Simulation summary

At the WC level, ordered Hg0.4Mg0.5Zn0.1S0.4Te0.6 (Pm) (remark: doubtful: it includes the strain energy of another functional's geometry) shows a mixing energy relative to Hg2Zn3S2Te3 and Hg2Mg3S2Te3 in the Cm structure of -5.606 meV/atom.